Simulation summary

According to r2SCAN, Al on Si's site next to interstitial F in diamond cubic Si [Fd-3m] (charge 0, C1 symmetry, atom: the defect's F, with 1 Si and 1 Al as neighbours) has a Si-F-Al angle of 173 degrees.